Simulation summary

HSE06 on r2SCAN geometries gives an O atom (bonded to 2 In and 2 Ga; 3.15 Å from the defect) at interstitial H (charge -1; as H on metal; nearest metals Zn at 1.6 Å, In at 1.9 Å, In at 3.0 Å, Zn at 3.3 Å and Zn at 3.3 Å) in a-In–Ga–Zn–O with cation ratio In:Ga:Zn = 2:2:1 (remark: such values missed their lab check; a learned potential made the glass; usually not the lowest form at this charge; includes a lasting rearrangement of the glass) an oxygen-17 quadrupolar coupling C_Q of -2.02 MHz.